DFT results

crystal  system  theory  remark  result
amorphous ternary oxide containing indium and gallium in a mole ratio of 1 to 2  O atom (bonded to 1 In and 3 Ga at 1.86 to 2.32 Å), quenched sample no. 6, free of defects  HSE06 on r²SCAN geometries  such values missed their lab check; a learned potential made the glass  electric quadrupole coupling constant C_Q of the O-17 nucleus -4.57 MHz
amorphous ternary oxide containing indium and zinc in a mole ratio of 5 to 1  O atom (bonded to 3 In at 2.07 to 2.14 Å), quenched sample no. 5, free of defects  r²SCAN  such values missed their lab check; a learned potential made the glass  electric quadrupole coupling constant C_Q of the O-17 nucleus 3.97 MHz; EFG tensor asymmetry 0.49
amorphous InGaZnO_x (In/Ga/Zn molar ratio 3/2/1)  O atom (bonded to 1 In, 1 Ga and 1 Zn; 3.06 Å from the defect) at an O vacancy (charge +2; the missing O was bonded to 1 In, 1 Ga and 1 Zn; nearest metals In at 2.2 Å, Ga at 2.5 Å, Zn at 2.7 Å, Zn at 2.7 Å and In at 3.5 Å)  LAK on r²SCAN geometries  such values missed their lab check; a learned potential made the glass  electric quadrupole coupling constant C_Q of the O-17 nucleus 5.42 MHz
amorphous ternary oxide containing gallium and zinc in a mole ratio of 1 to 5  O atom (bonded to 1 Ga and 2 Zn at 1.83 to 1.96 Å), quenched sample no. 5, free of defects  r²SCAN  such values missed their lab check; a learned potential made the glass  electric quadrupole coupling constant C_Q of the O-17 nucleus 4.72 MHz; EFG tensor asymmetry 0.54